DFT results

1. strontium peroxide (space group Immm), at a pressure of 10 GPa: HSE maximum first-shell bond length around strontium 2.496 Å, ΔV/V -9.511 %
2. SrHfO3 (space group Cmcm), -2% biaxial strain in the (001) plane: r²SCAN maximum first-shell bond length around strontium 2.955 Å, lattice strain perpendicular to the (001) planes 1.614 %
3. SrV2O6 (space group C2/m), +0.8% biaxial strain in the (010) plane: r²SCAN maximum first-shell bond length around strontium 2.476 Å, lattice strain perpendicular to the (010) planes -0.239 %
4. strontium dialuminate (space group C2/c), +1% equibiaxial strain in (001): r²SCAN maximum first-shell bond length around strontium 2.788 Å, lattice strain perpendicular to the (001) planes -0.642 %